Calculated properties

Crystal  Space group  System  Functional  Remark  Result
rhombohedral Pt4Ni3 intermetallic  R3, #146  neutral nickel-site vacancy (V_Ni), 28-atom host supercell  r2SCAN+rVV10  -  density of states within about 0.4 eV of the Fermi level 1.038 states/eV per atom; spin polarisation near the Fermi level -49.75 %; net spin moment of the cell 15.65 μB; largest spin moment on one atom 1.038 μB
tetragonal CrIrPt2 intermetallic  P4/mmm, #123  substitutional zinc impurity at the platinum site (Zn_Pt), site fraction 1/16  DFT (r2SCAN)  -  density of states within about 0.4 eV of the Fermi level 0.923 states/eV per atom; spin polarisation near the Fermi level 47.84 %; net spin moment of the cell 20.28 μB; largest spin moment on one atom 3.012 μB
trigonal U3Fe2PtGa3 intermetallic  P3, #143  -  DFT-PBEsol  -  density of states within about 0.4 eV of the Fermi level 1.603 states/eV per atom; spin polarisation near the Fermi level 36.65 %; largest spin moment on one atom 1.039 μB
tetragonal Pt5Sn2 intermetallic  P4/mmm, #123  substitutional bismuth impurity at the tin site (Bi_Sn) (12-fold site), 12.5% Bi doping  rev-vdW-DF2  -  density of states within about 0.4 eV of the Fermi level 0.323 states/eV per atom
rhombohedral Ga4BAs4Sb  R3m, #160  (11-20) surface plane, film thickness 7.9 Å  DFT (r2SCAN)  -  mean distance to the nearest neighbour 2.341 Å; distance between the film's outermost nuclei 7.338 Å; shortest distance between two atoms 2.029 Å
NpTe  Pm-3m  -  MVS  -  magnetic moment 2.4 μB per atom
ZrNiBi  F-43m  -  r2SCAN+rVV10  -  density of states within about 0.2 eV of the Fermi level 0.600 states/eV per atom; mean Fermi velocity 4.765 10⁵ m/s
TaMoSe4  -  sheet  hybrid DFT (HSE06)  -  work function 5.6 eV
tetragonal La2Mg5Si3 (lanthanum magnesium silicide)  P4mm, #99  -  DFT-PBEsol  -  density of states within about 0.4 eV of the Fermi level 0.428 states/eV per atom
TaNO  C2/m  -  DFT (r2SCAN)  -  mean distance from Ta to its 6 nearest neighbours 2.060 Å
CuAlTe2  Fdd2  -  DFT-PBEsol  -  hole mass (harmonic mean over directions) 0.245 m_e
monoclinic Ag2In5Sn intermetallic  Cm, #8  (010) surface plane, film thickness 4.8 Å  optB88-vdW  -  theoretical band gap 0.0 eV
Sr4ZnIn  P4/mmm  -  r2SCAN+D3(BJ)-ATM+SOC  -  density of states within about 0.4 eV of the Fermi level 0.754 states/eV per atom
trigonal IrGe4 (iridium germanide)  P3_121, #152  substitutional chromium impurity at the germanium site (Cr_Ge) (site 1 of 3), site fraction 1/24  DFT (r2SCAN)  -  density of states within about 0.4 eV of the Fermi level 0.247 states/eV per atom; spin polarisation near the Fermi level 13.68 %; net spin moment of the cell 3.667 μB; largest spin moment on one atom 3.571 μB
A15 V3Pd  -  substitutional iron impurity at the palladium site (Fe_Pd), 12.5% Fe doping  MS-PBEl  -  density of states within about 0.4 eV of the Fermi level 1.185 states/eV per atom
Ge3SSeTe  Cm  (010) surface, 7.9 Å film  rev-vdW-DF2  -  theoretical band gap 0.7 eV
SrSiV2O8  P-3  (10-10) surface, 13.8 Å film  hybrid DFT (HSE06)  -  electron affinity 4.8 eV
rock-salt SnTe  Fm-3m  Zr substituting for Sn, 1 in 16  DFT (r2SCAN)  doubtful: the run may have ended in a false, metastable or unconverged electronic or spin state  substitution energy -0.1 eV
Ta2Mo2CN  P-3m1  B substituting for C, 1 in 4  vdW-DF3-opt1  -  density of states within about 0.4 eV of the Fermi level 0.544 states/eV per atom
cubic ordered Mg0.25Hg0.75S  P-43m, #215  substitutional indium impurity at the magnesium site (In_Mg), site fraction 1/4  hybrid DFT (HSE06)  doubtful: it includes the strain energy of another functional's geometry  substitution energy 2.2 eV
InGeGaTe3  P3m1  Zn substituting for Ga, 1 in 4  DFT-PBEsol  -  density of states within about 0.4 eV of the Fermi level 0.369 states/eV per atom
tetragonal Ca2ZnNAs  P4/mmm, #123  substitutional antimony impurity at the arsenic site (Sb_As), site fraction 1/6  r2SCAN+SOC  -  density of states within about 0.4 eV of the Fermi level 0.095 states/eV per atom
rhombohedral BaPtAl2 intermetallic  R3m, #160  -  rev-vdW-DF2  doubtful: it includes the strain energy of another functional's geometry  formation energy -0.7 eV per atom
InSiO3  P-31m  -  DD-r2SCANH  -  median energy of the optical transitions 12.15 eV
Mg3Y3Ir2Au intermetallic  -  slab cut parallel to the (10-10) plane, slab thickness of about 13 Å, indexed in the ordered cell, Y atoms nearest the surface replaced with La  BLYP  -  density of states within about 0.2 eV of the Fermi level 0.611 states/eV per atom
cubic Ti4As3 (titanium arsenide)  I-43d, #220  neutral titanium on the arsenic site (Ti_As), 28-atom host supercell, As-rich regime  rSCAN  doubtful: it includes the strain energy of another functional's geometry  formation energy 5.3 eV
Ta4SnC2P  P-6m2  -  PET-MAD-S 1.6 (machine-learned potential)  -  lowest optical phonon at the zone centre (negative if imaginary) 64.82 cm⁻¹
tetragonal Mn2Pd7Sn3 intermetallic  I4/mmm, #139  -  DFT (r2SCAN)  -  lattice constant a 4.427 Å; lattice constant c 19.87 Å
tetragonal TiCoPtAl intermetallic  I-4m2, #119  neutral platinum-site vacancy (V_Pt), 32 atoms per supercell, pure elements as reference  PET-OMat-S (machine-learned potential)  -  formation energy 2.7 eV
triclinic Ba2HgAsSb  P-1, #2  neutral barium-site vacancy (V_Ba) (3-fold site), 30 atoms per supercell, pure elements as reference  optB88-vdW  doubtful: it includes the strain energy of another functional's geometry  formation energy 4.3 eV
monoclinic PdCo3SiGe3  Cm, #8  substitutional copper impurity at the palladium site (Cu_Pd), site fraction 1/4  hybrid DFT (HSE06)  -  density of states within about 0.4 eV of the Fermi level 0.272 states/eV per atom
orthorhombic magnesium orthosilicate  Cmc2_1, #36  substitutional rhodium impurity at the silicon site (Rh_Si), site fraction 1/6  DFT-PBEsol  -  substitution energy 6.2 eV